First-principles data

Zr3C2 [Fddd, No. 70] by r²SCAN => mean atomic volume 16 Å^3/atom
Ga7Ta8ReF48 [P1, No. 1] by r²SCAN => mean atomic volume 16 Å^3/atom
Ag8Mg16GaAl7Te32 [I-42m, No. 121] by HSEsol => mean atomic volume 31 Å^3/atom
ScPt6Sb [P4/mmm, No. 123] by r²SCAN => mean atomic volume 16 Å^3/atom